{"compound": "Ca2Pt3Cu", "space_group": "R-3m", "method": "r2SCAN", "electrical resistivity at 300 K [μΩ·cm]": 18.9}
{"compound": "TaMnIrAl", "space_group": "F-43m", "method": "LDA", "lowest q = 0 optical phonon frequency ν_opt (minus sign if imaginary) [cm^-1]": 173.6}
{"compound": "Co3NiAl4", "space_group": "Im-3m", "method": "HSEsol", "magnetization M [Bohr magnetons per atom]": 0.36}
{"compound": "Ba4Ca2HfO8", "space_group": "I4/mmm", "method": "PBEsol", "electron effective mass m* [m_0]": 0.63}